* amorphous phase of InGaZnO₄ (270 K/ps quench), H atom (neighbours Ga at 1.52 Å (which has 3 O); nearest O at 2.22 and 2.57 Å) at interstitial H (charge -1; as H on metal; nearest metals Ga at 1.5 Å, Zn at 2.5 Å, In at 2.6 Å, Zn at 2.9 Å and In at 3.3 Å): LAK on r2SCAN geometries (remark: such values missed their lab check, which had only other elements; a learned potential made the glass; usually not the lowest form at this charge) quadrupole coupling C_Q of ²H 0.087 MHz, field-gradient asymmetry η 0.07